DFT results

formula & case & functional & contribution of iron 3d atomic orbitals to the molecular orbital holding the excess electron in the relaxed anion [%] & contribution of iron 4s atomic orbitals to the molecular orbital holding the excess electron in the relaxed anion [%] & root-mean-square radius of the excess electron's orbital at the optimized anion geometry [angstrom] \\
\hline
gaseous FeH2 & name: iron dihydride & ωB97M-V//ωB97X-D3(BJ) & 61 & 36 & 1.6 \\